HfTi₂V₂N₅ (R3̄m), under uniaxial strain of +1.6% in the [0001] direction / LDA / DOS near E_F (about ±0.2 eV) 0.510 states/eV per atom
NbMoCu₆ (P6̄m2), under 2 GPa / PBEsol / DOS near E_F (about ±0.2 eV) 0.877 states/eV per atom
Si₃GeSn₂ (Imm2), under uniaxial strain of +1.5% in the [010] direction / PW91+SOC / DOS near E_F (about ±0.2 eV) 0.092 states/eV per atom
Ti₂TaCo₃ (P4/mmm) / LDA / DOS near E_F (about ±0.2 eV) 0.900 states/eV per atom